V3Pd2Pt (space group P4/mmm, tetragonal), [110] axis strained by +2.4%, remaining dimensions unchanged by mBEEF (remark: doubtful: the reference from which the result counts may be unsound) -> strain energy Es 3.548 meV atom⁻¹, σ (uniaxial, tension positive) 6.478 GPa